Calculated properties

PBEsol+SOC predicts that rhombohedral KSmTe2 in R-3m, #166 has a net magnetic moment of 1.27 μB/atom. TM predicts that Ba2SrCoSe6 in Fm-3m has a net magnetic moment of 0.07 μB/atom. PBEsol+SOC predicts that tetragonal GdCo2Ge2 in I4/mmm, #139 has a net magnetic moment of 0.00 μB/atom. LDA (VWN) predicts that hexagonal W3VS8 in P-6m2, #187 has a net magnetic moment of 0.03 μB/atom. r2SCAN gives orthorhombic Co6Sn5Al in Cmmm, #65 a net magnetic moment of 0.45 μB/atom. PBEsol predicts that monoclinic CoIn4Ni8 in C2/m, #12 (using the CoPd4Ni8 cell parameters) has a net magnetic moment of 0.16 μB/atom. HSE06 predicts that La2FeCoO6 in R-3 (-1.5% uniaxial strain along [0001]) has a net magnetic moment of 0.50 μB/atom. HSE06 gives trigonal TiVS2Se2 in P-3m1, #164 (using the HfVS2Se2 cell parameters) a net magnetic moment of 0.17 μB/atom. r2SCAN predicts that CoRh4Ni2Cu in P4mm has a net magnetic moment of 0.94 μB/atom. LDA predicts that NbMoGa6 in P4/mmm (on the lattice of NbMoAl6) has a net magnetic moment of 0.04 μB/atom. PBEsol+SOC predicts that tetragonal TiTaCo4Ag2 in P-4m2, #115 has a net magnetic moment of 0.09 μB/atom. PBEsol predicts that trigonal ordered CoAl0.5In0.5 in P-3m1, #164 (using the Rh2AlIn cell parameters) has a net magnetic moment of 0.15 μB/atom. HSE06 predicts that La2Rh4FeAs3 in P-4m2 has a net magnetic moment of 0.33 μB/atom. PBEsol gives cubic MnNbZn4 in F-43m, #216 (using the TiNbZn4 cell parameters) a net magnetic moment of 0.10 μB/atom. LDA gives hexagonal ScCo5 in P6/mmm, #191 a net magnetic moment of 1.01 μB/atom. PBEsol predicts that tetragonal Nb2CoIrNi8 in P-4m2, #115 (uniaxial [100] strain of -0.8%) has a net magnetic moment of 0.24 μB/atom. PBEsol+SOC predicts that W2Mn3Au in P63/mmc has a net magnetic moment of 0.23 μB/atom. r2SCAN predicts that tetragonal MnFe3S4 in P-42m, #111 has a net magnetic moment of 0.10 μB/atom. HSE06+D3(BJ) predicts that orthorhombic TaVW6S12Se4 in Imm2, #44 has a net magnetic moment of 0.08 μB/atom. LDA predicts that cubic Ba2RuZnO6 in Fm-3m, #225 (remark: not the ground state) has a net magnetic moment of 0.18 μB/atom. HSE06+D3(BJ) predicts that VSeTe in P-3m1 (on the lattice of MoSeTe) has a net magnetic moment of 0.35 μB/atom. PBEsol gives tetragonal Co4Cu3 in I4/mmm, #139 a net magnetic moment of 0.85 μB/atom. HSE06 predicts that tetragonal NpAsSe in P4/nmm, #129 has a net magnetic moment of 1.29 μB/atom. LC-ωPBE gives cubic Sr3NiO4 in Pm-3m, #221 (using the Sr3PbO4 cell parameters) a net magnetic moment of 0.25 μB/atom.